Simulation summary

At the r²SCAN+rVV10 level, the reaction Si-CH3 + HBr → Si-Br + CH4 of one molecule with one Si-CH3 bond in porous carbon-doped oxide (SiCOH) with a methyl-to-silicon ratio of 2:3 (Si27C18O45H54 supercell) (transition state of attack on Si (linked to 3 O, 1 C) with C leaving (linked to 3 H, 1 Si, at 110°/111°/111° to the bond), for one representative linkage of 1.84 Å) (remark: the glass is a bond-switching model) shows an imaginary-mode wavenumber with the rest of the host held rigid of 205 1/cm, a distance of the departing carbon atom from the attacked silicon atom of 2.23 Å, a Si–Br distance (attacked atom to the molecule's Br) of 2.91 Å, a distance of the transferred hydrogen atom from the molecule's bromine atom of 2.07 Å and a separation between the departing carbon and the hydrogen being transferred of 1.19 Å. According to r²SCAN+rVV10, the reaction Si-H + NH3 → Si-NH2 + H2 of one molecule with one Si-H bond in amorphous hydrogenated silicon with 10 at.% hydrogen content (simulated as H12Si108) (at one 1.5 Å bond picked as typical, with the attacked Si bonded to H at 1.50, Si at 2.35, Si at 2.36 and Si at 2.36 Å, and the leaving H to 1 Si, at the transition state) (remark: a learned potential made the glass; the highest of 2 saddles) has an imaginary-mode wavenumber with the rest of the host held rigid of 1049 1/cm, a distance of the departing hydrogen atom from the attacked silicon atom of 2.66 Å, a Si–N distance (attacked atom to the molecule's N) of 1.80 Å, a distance of the transferred hydrogen atom from the molecule's nitrogen atom of 1.28 Å and a separation between the leaving and transferred hydrogen atoms of 1.04 Å. According to r²SCAN+rVV10, the reaction Ge-Se + NH3 → Ge-NH2 + H-Se of one molecule with one Ge-Se bond in a-GeSe2 (transition state for attack on a representative 2.38 Å Ge–Se bond, attacked Ge coordinated by 4 Se, leaving Se by 2 Ge at 80° to that bond) (remark: a learned potential made the glass; a higher saddle may lie on the way) has an imaginary-mode wavenumber with the rest of the host held rigid of 194 1/cm, a distance of the departing selenium atom from the attacked germanium atom of 3.67 Å, a Ge–N distance (attacked atom to the molecule's N) of 1.84 Å, a distance of the transferred hydrogen atom from the molecule's nitrogen atom of 2.26 Å and a separation between the departing selenium and the hydrogen being transferred of 1.48 Å. At the r²SCAN+rVV10 level, the reaction La-O + H2 → La-H + H-O of one molecule with one La-O bond in a-La2O3 (transition state, at a typical 2.31 Å La–O bond, attacked La bonded to 5 O, leaving O to 4 La at 98°, 103° and 124° to the bond) (remark: a learned potential made the glass; other bonds change too; the attacked bond doesn't fully break) shows an imaginary-mode wavenumber with the rest of the host held rigid of 388 1/cm, a distance of the departing oxygen atom from the attacked lanthanum atom of 2.43 Å, a distance between the attacked La and the attacking H of the molecule of 2.54 Å, a d(H_attacking–H_transferred) of 0.88 Å and a separation between the departing oxygen and the hydrogen being transferred of 1.40 Å. According to r²SCAN+rVV10, the reaction Si-O + HCl → Si-Cl + H-O of one molecule with one Si-O bond in bond-switching model of amorphous SiO2 at normal density (transition state for attack on a representative 1.62 Å Si–O bond, attacked Si coordinated by 4 O, leaving O by 2 Si at 156° to that bond) (remark: the glass is a bond-switching model; the attacked bond doesn't fully break) has an imaginary-mode wavenumber with the rest of the host held rigid of 384 1/cm, a distance of the departing oxygen atom from the attacked silicon atom of 1.84 Å, a Si–Cl distance (attacked atom to the molecule's Cl) of 2.34 Å, a distance of the transferred hydrogen atom from the molecule's chlorine atom of 2.76 Å and a separation between the departing oxygen and the hydrogen being transferred of 0.98 Å. At the r²SCAN+rVV10 level, the reaction Si-C + CH3OH → Si-OCH3 + H-C of one molecule with one Si-C bond in Si42C10O64 model of amorphous silicon oxycarbide containing 9 at.% carbon and no hydrogen (at one 1.94 Å bond picked for a low transition state, with the attacked Si bonded to 3 O and 1 C, and the leaving C to 4 Si at angles of 106°, 110° and 114° to the bond, at the transition state) (remark: the glass is a bond-switching model) shows an imaginary-mode wavenumber with the rest of the host held rigid of 179 1/cm, a distance of the departing carbon atom from the attacked silicon atom of 2.90 Å, a Si–O distance (attacked atom to the molecule's O) of 1.76 Å, a distance of the transferred hydrogen atom from the molecule's oxygen atom of 1.00 Å and a separation between the departing carbon and the hydrogen being transferred of 1.95 Å. At the r²SCAN+rVV10 level, the reaction Zr-O + NH3 → Zr-NH2 + H-O of one molecule with one Zr-O bond in amorphous ZrSiO4 (at one 1.93 Å bond picked for a low transition state and for a low product, with the attacked Zr bonded to 7 O, and the leaving O to 2 Zr at an angle of 116° to the bond, at the transition state) (remark: a learned potential made the glass; other bonds change too; the attacked bond doesn't fully break) shows an imaginary-mode wavenumber with the rest of the host held rigid of 869 1/cm, a distance of the departing oxygen atom from the attacked zirconium atom of 2.05 Å, a Zr–N distance (attacked atom to the molecule's N) of 2.45 Å, a distance of the transferred hydrogen atom from the molecule's nitrogen atom of 1.32 Å and a separation between the departing oxygen and the hydrogen being transferred of 1.16 Å. At the r²SCAN+rVV10 level, the reaction Si-N + HBr → Si-Br + H-N of one molecule with one Si-N bond in amorphous Si4O5N2 (at one 1.75 Å bond picked for a low product, with the attacked Si bonded to 2 O and 2 N, and the leaving N to 3 Si at angles of 88° and 137° to the bond, at the transition state) (remark: a learned potential made the glass) shows an imaginary-mode wavenumber with the rest of the host held rigid of 962 1/cm, a distance of the departing nitrogen atom from the attacked silicon atom of 1.83 Å, a Si–Br distance (attacked atom to the molecule's Br) of 3.18 Å, a distance of the transferred hydrogen atom from the molecule's bromine atom of 1.76 Å and a separation between the departing nitrogen and the hydrogen being transferred of 1.35 Å. At the r²SCAN+rVV10 level, the reaction Y-O + NH3 → Y-NH2 + H-O of one molecule with one Y-O bond in a-Y2Si2O7 (at one 2.26 Å bond picked for a low transition state and for a low product, with the attacked Y bonded to 8 O, and the leaving O to 1 Si and 2 Y at angles of 98° and 141° to the bond, at the transition state) (remark: a learned potential made the glass; other bonds change too; the attacked bond doesn't fully break) shows an imaginary-mode wavenumber with the rest of the host held rigid of 434 1/cm, a distance of the departing oxygen atom from the attacked yttrium atom of 2.70 Å, an Y–N distance (attacked atom to the molecule's N) of 2.32 Å, a distance of the transferred hydrogen atom from the molecule's nitrogen atom of 1.95 Å and a separation between the departing oxygen and the hydrogen being transferred of 0.99 Å. At the r²SCAN+rVV10 level, the reaction Si-O + H2 → Si-H + H-O of one molecule with one Si-O bond in amorphous La2Si2O7 (at one 1.59 Å bond picked for a low transition state, with the attacked Si bonded to 4 O, and the leaving O to 1 Si and 2 La at angles of 94° and 114° to the bond, at the transition state) (remark: a learned potential made the glass; other bonds change too; the attacked bond doesn't fully break) shows an imaginary-mode wavenumber with the rest of the host held rigid of 106 1/cm, a distance of the departing oxygen atom from the attacked silicon atom of 1.65 Å, a distance between the attacked Si and the attacking H of the molecule of 2.56 Å, a d(H_attacking–H_transferred) of 1.64 Å and a separation between the departing oxygen and the hydrogen being transferred of 1.00 Å. At the r²SCAN+rVV10 level, the reaction Al-O + H2 → Al-H + H-O of one molecule with one Al-O bond in amorphous Zr2Al2O7 (at one 2.08 Å bond picked as typical, with the attacked Al bonded to 5 O, and the leaving O to 2 Al and 2 Zr at angles of 91°, 94° and 109° to the bond, at the transition state) (remark: a learned potential made the glass; other bonds change too; a higher saddle may lie on the way) shows an imaginary-mode wavenumber with the rest of the host held rigid of 277 1/cm, a distance of the departing oxygen atom from the attacked aluminum atom of 3.11 Å, a distance between the attacked Al and the attacking H of the molecule of 1.94 Å, a d(H_attacking–H_transferred) of 0.90 Å and a separation between the departing oxygen and the hydrogen being transferred of 1.30 Å. At the r²SCAN+rVV10 level, the reaction Si-N + H2 → Si-H + H-N of one molecule with one Si-N bond in amorphous hydrogenated silicon carbonitride (a-SiCN:H) containing 21 at.% hydrogen (Si46N32C26H28 model) (at one 1.81 Å bond picked as typical, with the attacked Si bonded to 3 N and 1 C, and the leaving N to 3 Si at angles of 113° and 121° to the bond, at the transition state) (remark: the glass is a bond-switching model; other bonds change too) shows an imaginary-mode wavenumber with the rest of the host held rigid of 1380 1/cm, a distance of the departing nitrogen atom from the attacked silicon atom of 2.06 Å, a distance between the attacked Si and the attacking H of the molecule of 1.75 Å, a d(H_attacking–H_transferred) of 1.00 Å and a separation between the departing nitrogen and the hydrogen being transferred of 1.32 Å. At the r²SCAN+rVV10 level, the reaction Mg-O + NH3 → Mg-NH2 + H-O of one molecule with one Mg-O bond in a-CaMgSi2O6 (at one 1.97 Å bond picked for a low product, with the attacked Mg bonded to 4 O, and the leaving O to 1 Si and 2 Mg at angles of 112° and 125° to the bond, at the transition state) (remark: a learned potential made the glass; other bonds change too; the attacked bond doesn't fully break) shows an imaginary-mode wavenumber with the rest of the host held rigid of 423 1/cm, a distance of the departing oxygen atom from the attacked magnesium atom of 2.13 Å, a Mg–N distance (attacked atom to the molecule's N) of 2.16 Å, a distance of the transferred hydrogen atom from the molecule's nitrogen atom of 2.00 Å and a separation between the departing oxygen and the hydrogen being transferred of 0.98 Å. At the r²SCAN+rVV10 level, the reaction Mg-O + H2 → Mg-H + H-O of one molecule with one Mg-O bond in amorphous MgSiO3 (at one 2.02 Å bond picked for a low product, with the attacked Mg bonded to 5 O, and the leaving O to 1 Si and 2 Mg at angles of 91° and 137° to the bond, at the transition state) (remark: a learned potential made the glass; other bonds change too) shows an imaginary-mode wavenumber with the rest of the host held rigid of 238 1/cm, a distance of the departing oxygen atom from the attacked magnesium atom of 2.70 Å, a distance between the attacked Mg and the attacking H of the molecule of 2.00 Å, a d(H_attacking–H_transferred) of 1.93 Å and a separation between the departing oxygen and the hydrogen being transferred of 1.00 Å. At the r²SCAN+rVV10 level, the reaction Ta-N + H2 → Ta-H + H-N of one molecule with one Ta-N bond in amorphous Ta3N5 (at one 2.2 Å bond picked for a low transition state and for a low product, with the attacked Ta bonded to 6 N, and the leaving N to 3 Ta at angles of 94° and 172° to the bond, at the transition state) (remark: a learned potential made the glass; the attacked bond doesn't fully break) shows an imaginary-mode wavenumber with the rest of the host held rigid of 678 1/cm, a distance of the departing nitrogen atom from the attacked tantalum atom of 2.32 Å, a distance between the attacked Ta and the attacking H of the molecule of 2.06 Å, a d(H_attacking–H_transferred) of 0.91 Å and a separation between the departing nitrogen and the hydrogen being transferred of 1.50 Å.